- tetragonal VIr$_{2}$ (I4$_{1}$/amd, #141), (0 0 1) surface, 17.3 Å slab: optB88-vdW DOS near E$_{F}$ (about ±0.2 eV) 1.024 states/eV per atom, degree of spin polarisation around E$_{F}$ 11.83 %, largest on-site spin moment 0.332 Bohr magnetons
- HgTl, (110) film, about 11 Å thick: PBEsol (remark: doubtful) DOS near E$_{F}$ (about ±0.2 eV) 0.470 states/eV per atom
- V2Mo3Cr4 (P-3m1): PBEsol DOS near E$_{F}$ (about ±0.2 eV) 0.532 states/eV per atom, shear modulus (VRH average) 108.3 GPa, aggregate Young's modulus Y (VRH) 285.4 GPa, C$_{11}$ 397.5 GPa, C$_{12}$ 180.6 GPa, C$_{13}$ 205.3 GPa
- PdGa$_{3}$, (100) surface slab, ca. 8 Å thick, outermost gallium exchanged for silicon: PBEsol (remark: doubtful) DOS near E$_{F}$ (about ±0.2 eV) 0.313 states/eV per atom
- hexagonal TiPt$_{2}$Ga (P6$_{3}$/mmc, #194), (10$\bar{1}$0) surface, 3.6 Å slab: r²SCAN DOS near E$_{F}$ (about ±0.2 eV) 1.039 states/eV per atom
- hexagonal Sc$_{3}$PtGa$_{2}$Al$_{3}$ (P$\bar{6}$2m, #189): HSE06 DOS near E$_{F}$ (about ±0.2 eV) 0.194 states/eV per atom
- V5Cr4Zn (P4/mmm), (101) surface, 11.4 Å film: PBEsol DOS near E$_{F}$ (about ±0.2 eV) 1.030 states/eV per atom
- PtCu2Al2 (P3m1), (11-20) surface, 6.1 Å film: r2SCAN+SOC DOS near E$_{F}$ (about ±0.2 eV) 0.378 states/eV per atom
- CaPd2Sn (Pmmn): PBEsol DOS near E$_{F}$ (about ±0.2 eV) 0.418 states/eV per atom
- L12 AgCu$_{3}$ (Pm$\bar{3}$m, #221), (1 1 1) surface, 8.6 Å slab: LDA (VWN) DOS near E$_{F}$ (about ±0.2 eV) 0.265 states/eV per atom
- ZrCo$_{2}$Ni$_{4}$, (101) surface slab, slab thickness of about 11 Å, indexed in the ordered cell, Ni atoms nearest the surface replaced with Pd: PBEsol DOS near E$_{F}$ (about ±0.2 eV) 1.125 states/eV per atom, degree of spin polarisation around E$_{F}$ -44.57 %, largest on-site spin moment 1.678 Bohr magnetons
- tetragonal SrAg$_{2}$Al$_{2}$ (P4/nmm, #129), (1 1 0) surface, 6.6 Å slab: r2SCAN+SOC (remark: doubtful) DOS near E$_{F}$ (about ±0.2 eV) 0.475 states/eV per atom
- Zr8Cu (I4/mmm), (001) surface, 8.4 Å film: r²SCAN DOS near E$_{F}$ (about ±0.2 eV) 0.959 states/eV per atom
- orthorhombic Ta$_{3}$WMo$_{2}$ (Cmmm, #65): HSEsol+SOC DOS near E$_{F}$ (about ±0.2 eV) 0.638 states/eV per atom
- tetragonal Nb$_{5}$Cr$_{4}$Fe (P4/mmm, #123), (1 1 0) surface, 6.5 Å slab: r²SCAN DOS near E$_{F}$ (about ±0.2 eV) 0.834 states/eV per atom, degree of spin polarisation around E$_{F}$ -28.52 %, largest on-site spin moment 2.783 Bohr magnetons
- Y4Ru3Ni (I4/mmm), (100) surface, 7.1 Å film: r²SCAN (remark: doubtful) DOS near E$_{F}$ (about ±0.2 eV) 0.996 states/eV per atom
- hexagonal Mn$_{4}$ZnGaC$_{2}$ (P$\bar{6}$m2, #187): BEEF-vdW DOS near E$_{F}$ (about ±0.2 eV) 0.537 states/eV per atom, degree of spin polarisation around E$_{F}$ -23.26 %, largest on-site spin moment 2.119 Bohr magnetons
- Li2IrSi3 (P63/mmc), (10-10) surface, 4.3 Å film: HSE06 (remark: doubtful) DOS near E$_{F}$ (about ±0.2 eV) 0.222 states/eV per atom
- VCuAl, (001) surface slab, ca. 8 Å thick, outermost copper exchanged for manganese: r²SCAN DOS near E$_{F}$ (about ±0.2 eV) 0.558 states/eV per atom, degree of spin polarisation around E$_{F}$ -10.04 %, largest on-site spin moment 4.055 Bohr magnetons
- tetragonal ordered Mg$_{0.8}$Zn$_{0.2}$In (P4/mmm, #123), (1 1 0) surface, 6.7 Å slab: HSE06 (remark: doubtful) DOS near E$_{F}$ (about ±0.2 eV) 0.418 states/eV per atom
- tetragonal Pd$_{4}$Ni (I4/mmm, #139), (1 0 1) surface, 8.1 Å slab: vdW-DF-cx DOS near E$_{F}$ (about ±0.2 eV) 1.978 states/eV per atom, degree of spin polarisation around E$_{F}$ -40.52 %, largest on-site spin moment 0.920 Bohr magnetons
- rhombohedral CoPd (R$\bar{3}$m, #166), (10$\bar{1}$1) surface, 9.1 Å slab: PBEsol DOS near E$_{F}$ (about ±0.2 eV) 1.090 states/eV per atom, degree of spin polarisation around E$_{F}$ -60.72 %, largest on-site spin moment 1.977 Bohr magnetons
- TiAuAl (I4mm), (110) surface, 10.4 Å film: r²SCAN DOS near E$_{F}$ (about ±0.2 eV) 0.719 states/eV per atom
- monoclinic Ni$_{3}$Sb$_{2}$As$_{2}$ (P2$_{1}$/c, #14), (0 1 0) surface, 12.7 Å slab: PBEsol DOS near E$_{F}$ (about ±0.2 eV) 0.612 states/eV per atom